{"compound": "amorphous In-Ga-Zn oxide (In:Ga:Zn = 5:1:6)", "system": "Zn atom (bonded to 5 O at 2.03 to 2.08 Å) (the higher in coupling of 2 such), defect-free, quenched sample 5", "method": "r2SCAN", "remark": "such values missed their lab check; a learned potential made the glass", "C_Q(⁶⁷Zn) [MHz]": 23.8, "asymmetry ηQ of the quadrupole coupling tensor": 0.22}
{"compound": "Mo–O bond cleavage in MoO2(OH)-OMoO2OH (a cluster model of MoO3) by Cl⁻ in aqueous solution", "system": "pathway with the entering group first bound to the metal, at 1 M etchant with 3 more explicit waters", "method": "ωB97M-V/SMD//B3LYP-D4", "remark": "this method missed its lab check; includes the metal's uptake of water; the metal may hold too few waters; forms with a further bridge, which can be much lower, were left out", "ΔG of the reactant complex vs. separated reactants (25 °C) [kJ mol⁻¹]": -18.1, "activation free energy from the separated reactants to the first transition state (Mo–Cl bond formation) at 25 °C [kJ mol⁻¹]": -1.2, "relative free energy of the pre-cleavage intermediate carrying a new non-aqua ligand on the metal (25 °C, sum of isolated reactants set to zero) [kJ mol⁻¹]": -18.2, "G_rel of the product complex (25 °C, reference: infinitely separated reactants) [kJ mol⁻¹]": 2.4}
{"compound": "the reactant complex of the gas-phase oxidative addition Rh(acac) + HBr → RhH(acac)Br", "system": "triplet; acac: acetylacetonate", "method": "ωB97X-D3(BJ)", "Hirshfeld group charge Q of the atoms originating from the first reactant [e]": -0.14, "excess of spin-up over spin-down electrons on the first reactant's atoms": 1.97}
{"compound": "TiO2:Ga (rutile, 2 Ga_Ti + 1 V_O in 8 f.u.)", "system": "lowest-energy arrangement considered, (101) film with in-plane lattice parameters fixed to those of IrO2, SG P1, axes as in ideal rutile", "method": "r²SCAN+rVV10", "remark": "not checked against measurements; for one orientation of the dopants; the film keeps a shear from its dopants' order", "length of lattice vector a [angstrom]": 4.620, "unit-cell dimension b [angstrom]": 4.475, "c [angstrom]": 2.985}
{"compound": "a single Ta adatom on Pt(111) under 1.5% of biaxial tension", "method": "PBEsol", "remark": "not checked against measurements", "adatom migration barrier for hopping in the most favourable direction [eV]": 0.348}
{"compound": "SiH2I2(ads) → SiH2I(ads) + I(ads) on tetragonal MoSi2(112) (Si termination, I precoverage 5.6 nm⁻²)", "system": "simulation cell of 1.24 nm² in the surface plane", "method": "rev-vdW-DF2", "remark": "this method missed its lab check on clean surfaces' barriers; the surface itself rearranges; the barrier may be far too high, as the path may not begin at the reactant's lowest pose; the layer rearranges into a higher form than its reference, and a lower one may exist; the search may have missed a lower arrangement of the layer", "forward barrier Ea,fwd, referenced to the adsorbed reactant [eV]": 1.25}
{"compound": "hydroxylated α-cristobalite SiO2(101) (single silanols, 4.9 OH/nm²)", "system": "band of the O-H stretch of weakly hydrogen-bonded OH bonded to Si (the lower in wavenumber of 2 such; 2 modes per cell) at the reacting site before the step O-H* + HfCp2Me2 → O-Hf(C5H5)2Me* + CH4, lateral cell size 1.6 nm²", "method": "PBEsol", "bond length averaged over the stretching bonds [angstrom]": 0.985}
{"compound": "amorphous In-Ga-Zn-O (In:Ga:Zn = 1:3:6)", "system": "O atom (bonded to 2 In and 2 Zn; 3.85 Å from the defect) at interstitial H (charge -1; as H on metal; nearest metals Zn at 1.6 Å, Zn at 1.9 Å, Zn at 2.7 Å, Ga at 2.9 Å and Zn at 3.3 Å)", "method": "LAK on r²SCAN geometries", "remark": "such values missed their lab check; a learned potential made the glass; usually not the lowest form at this charge; includes a lasting rearrangement of the glass; the sign means little, as η is near 1", "C_Q(¹⁷O) [MHz]": 1.69}